DFT results

Within r²SCAN+rVV10, a free-standing α-Al2O3(0001) slab (corundum, R-3c) with 8 cation layers (indices referred to a 4.8 × 4.8 × 13.0 Å cell, 1 × (2 N substituting for 3 O) per 20 Å² surface cell on each side) (remark: not checked against measurements; it may have no barrier to the lower form; only metastable) is found to have a mean bond length of N bound to 4 cations (inside the film) of 1.88 Å, a mean Bader charge of N bound to 4 cations (inside the film) of -2.35 e, a mean bond length of N bound to 5 cations (inside the film) of 1.94 Å and a mean Bader charge of N bound to 5 cations (inside the film) of -2.40 e. Within r²SCAN+rVV10, a slab model of the monoclinic Hf0.5Zr0.5O2 (010) surface (P21/c, free-standing, 6 cation layers) (plane-by-plane Hf/Zr alternation, 1 × (3 O exchanged for 2 N) per surface, cell area 27 Å²) (remark: not checked against measurements) is found to have an avg. N bond length (N CN = 4, higher-E_vac side) of 2.24 Å, an average Bader charge of 4-fold cation-coordinated nitrogen at the higher-vacuum-level surface of -1.75 e, an avg. O bond length (O CN = 2, higher-E_vac side) of 1.96 Å and an average Bader charge of 2-fold cation-coordinated oxygen at the higher-vacuum-level surface of -1.24 e. a slab model of the monoclinic ZrO2 (111) surface (P21/c, free-standing, 5 cation layers) (1 × 3 O removed and 1 × 2 N added per 49 Å² of each surface) was studied in r²SCAN+rVV10 (remark: not checked against measurements), where its mean bond length of N bound to 4 cations (inside the film) equals 2.14 Å and its mean Bader charge of N bound to 4 cations (inside the film) equals -1.68 e. Within r²SCAN+rVV10, a free-standing wurtzite (P6_3mc) GaN(0001) slab with 6 cation layers (2×2 cell, adsorbates: NH2⁻ (positive face) and H⁺ (negative face), coverage 3 per 35 Å² on each face) (remark: not checked against measurements) is found to have a mean d(M–N_4c) at the P⁺ surface of 1.96 Å, an average Bader charge of N_4c on the P+ surface of -1.61 e, a mean metal–NH2 distance for NH2 bonded to 1 metal atom at the positive polar face of 1.91 Å, an average net Bader charge of 1-fold cation-coordinated NH2 at the positive polar surface of -0.58 e, a mean bond distance to the cations for 2-coordinate NH2 on the positively polarised face of 2.07 Å and an average QTAIM charge of NH2 with 2 cation neighbors at the surface with positive polarization charge of -0.50 e.